| compound | space group | case | method | result |
|---|---|---|---|---|
| FePd | R-3m | (11-20) surface, 4.0 Å film | PBEsol | E_surf 2.06 J/m² |
| cooperite (PtS) | - | (101)-oriented surface, film 18.3 angstroms in thickness | RPBE | ionization potential 5.34 eV |